r2SCAN predicts that ZnIn2GeN4 in Pc has a net magnetization of 0.00 μB/atom.